Calculated properties

With r²SCAN, we obtain for Hf2ON2 (No. 1) an E above hull of 0.0 meV per atom, an atomisation energy per atom of 7.50 eV/atom, a mass per unit volume of 10.49 g cm⁻³ and a formation energy with SOC of -2.466 eV/atom. Calculations on Ti10NiSnSb4 (titanium nickel tin antimonide) (No. 97) with r²SCAN yield a reflectance at 450 nm of 43 %, a reflectance at 550 nm of 43 %, a reflectance at 633 nm of 47 % and a reflectance at 650 nm of 49 %. Calculations on Ni2In9 intermetallic (No. 10) with r²SCAN yield a plasma energy of 5.41 eV, a Fermi-surface rms average of vF of 8.03 ×10⁵ m/s, a product of resistivity and mean free path of 14.3 ×10⁻¹⁶ Ω m², a minimum plasma frequency of 4.97 eV, a Drude plasma energy (maximum over directions) of 6.07 eV and a ρλ product along the best axis of 11.2 ×10⁻¹⁶ Ω m². With r2SCAN+rVV10, we obtain for Ho4Sb3 (I-43d) an imaginary part of the interband dielectric function at 3 eV of 12 and an imaginary part of the interband dielectric function at 5 eV of 11. With r²SCAN, we obtain for LaInAl (Immm) a reflectance at 450 nm of 45 %, a reflectance at 550 nm of 45 %, a reflectance at 633 nm of 47 % and a reflectance at 650 nm of 48 %. Calculations on Na2AgCeBr6 (sodium silver cerium bromide) (No. 5) with r2SCAN+U shifted to the HSE06 gap yield a n at 589 nm along the indicatrix axis 32° from the crystallographic c axis of 1.73, a principal refractive index at 589 nm (12° from a) of 1.74 and a refractive index for 589 nm light polarised parallel to the b-axis of 1.75. Calculations on Ba2FeO4 (I4/mmm) with r2SCAN+U yield a number of electrons in occupied 5p states per Ba atom of 5.8, an occupied Ba 5p band centre relative to EF of -11.21 eV, a number of electrons in occupied 3d states per Fe atom of 5.7, an occupied Fe 3d band centre relative to EF of -6.13 eV, a number of electrons in occupied 2p states per O atom of 5.2 and an occupied O 2p band centre relative to EF of -2.40 eV. Calculations on Mg3PdIn3Ge2 (P-62m) with r²SCAN yield a ρλ along the worst axis of 35.9 ×10⁻¹⁶ Ω m².